* NaPm(SO4)2 in No. 11: r2SCAN shifted to the HSE06 gap (remark: 4f levels left out) onset of direct absorption at 1 per μm 7.30 eV, theoretical onset above band gap 0.13 eV, onset of direct absorption at 10 per μm 7.97 eV, direct absorption at 589 nm 0.00 per μm, efficiency of an ideal solar cell 0.5 μm thick by direct absorption 0.0 %
* C10H10AgN3O5 in P-1: r2SCAN+rVV10 shifted to the HSE06 gap onset of direct absorption at 1 per μm 4.03 eV, theoretical onset above band gap 0.10 eV, onset of direct absorption at 10 per μm 4.79 eV, direct absorption at 589 nm 0.00 per μm, efficiency of an ideal solar cell 0.5 μm thick by direct absorption 0.0 %